Calculated properties

Li2Ba2SbBi (space group P-6m2); rVV10; atomic volume 33.0 A^3/atom